Calculated properties

K2GeAs2 (Ibam, orthorhombic), (110) surface, terminated by K over As, from the bulk band edges by HSE => CBM depth below vacuum 0.92 eV
ordered Ba0.25Sr0.25Ca0.5Se (P2/m, monoclinic), (111) surface, terminated by BaSrCa2Se4 over BaSrCa2Se4, from the bulk band edges by r2SCAN+rVV10 => CBM depth below vacuum 2.38 eV
Rb2UF6 (rubidium hexafluorouranate(IV)) (Cmcm, orthorhombic), (010) surface, terminated by 2 F over 2 Rb, from the bulk band edges by r2SCAN+U => CBM depth below vacuum 2.63 eV
SrNiC2 (Amm2, orthorhombic), (102) surface, terminated by Ni over Sr, from the bulk band edges by r²SCAN => CBM depth below vacuum 2.83 eV
ordered Sn0.75Ge0.25O2 (Immm, orthorhombic), (001) surface, terminated by 2 O over Sn3GeO4, from the bulk band edges by r²SCAN => CBM depth below vacuum 6.18 eV
Y3CoO6 (Cmc21, orthorhombic), (110) surface, terminated by O over Y, from the bulk band edges by HSE => CBM depth below vacuum 2.67 eV
ordered Ga0.2Al0.8P (Imm2, orthorhombic), (152) surface, terminated by GaAl4P5 over GaAl4P5, from the bulk band edges by r²SCAN => CBM depth below vacuum 3.96 eV
CaC2 (calcium acetylide) (I4/mmm, tetragonal), (310) surface, terminated by CaC2 over CaC2, from the bulk band edges by r²SCAN => CBM depth below vacuum 3.70 eV
SiO2 (silicon dioxide) (P21/c, monoclinic), (001) surface, terminated by O over SiO, from the bulk band edges by r²SCAN => CBM depth below vacuum 1.32 eV; vs expt.: SiO2 (amorphous): electron affinity 0.9 eV (300 K, approximate)
β-boron trioxide (Cmc21, orthorhombic), (010) surface, terminated by O over B, from the bulk band edges by HSE => CBM depth below vacuum -1.45 eV
Cu2In2SiS6 (Cc, monoclinic), (20-1) surface, terminated by half a layer of S over S, from the bulk band edges by HSE => CBM depth below vacuum 4.69 eV
La3AgSiS7 (P63), (10-11) surface, ending in S (out of LaS) over half a plane of S, La and SiS, from the bulk band edges by HSE => CBM depth below vacuum 4.08 eV
alpha-tin(II) fluoride, (110) surface, terminated by Sn over F and SnF3, from the bulk band edges by r²SCAN => CBM depth below vacuum 2.24 eV
defect chalcopyrite cadmium gallium telluride, (110) surface, terminated by half a layer of CdGa over Te, from the bulk band edges by r2SCAN+rVV10 => CBM depth below vacuum 3.85 eV
AgMg2AlTe4 (I-42m), (001) surface, ending in half a plane of Mg over 2 Te, from the bulk band edges by HSE => CBM depth below vacuum 4.15 eV
Gd5Y11O24 (P1, triclinic), (-311) surface, terminated by 3 O over 3 O, 3 O, 3 O and Gd2Y4, from the bulk band edges by HSE => CBM depth below vacuum 1.28 eV
C28H28CdCl2N8 (P-1, triclinic), (100) surface, terminated by half a layer of H over CH, CH (out of C2H3Cl), C (out of 3 C), H, C, CH, 2 C (out of 3 C), CH2Cl (out of C2H3Cl), H, H, H, C2N2, half a layer of H and H, from the bulk band edges by HSE => CBM depth below vacuum 1.07 eV
half-Heusler ThPtSn, (100) surface, terminated by Pt over ThSn, from the bulk band edges by r²SCAN => CBM depth below vacuum 3.75 eV
weberite-type Gd3NbO7 (Cmcm, orthorhombic), (110) surface, terminated by half a layer of O over 2 O and Gd, from the bulk band edges by HSE => CBM depth below vacuum 2.55 eV
ordered InAs0.5P0.5 (I-42d, tetragonal), (001) surface, terminated by half a layer of In over AsP, from the bulk band edges by HSE => CBM depth below vacuum 4.07 eV
C4H14CdCl4N2 (P21/c, monoclinic), (011) surface, terminated by HCl over H, from the bulk band edges by r2SCAN+rVV10 => CBM depth below vacuum 2.51 eV
Ba2ZnS3 (Pnma, orthorhombic), (100) surface, terminated by Ba over S (out of ZnS), half a layer of Ba, S, Zn (out of ZnS) and S, from the bulk band edges by HSE => CBM depth below vacuum 0.27 eV
monoclinic digallium triselenide, (010) surface, terminated by half a layer of Ga2Se2 over GaSe, from the bulk band edges by HSE => CBM depth below vacuum 4.42 eV
GeAs4Te7 (P-3m1, trigonal), (0001) surface, terminated by Te over As, Te and Ge, from the bulk band edges by r2SCAN+rVV10 => CBM depth below vacuum 4.34 eV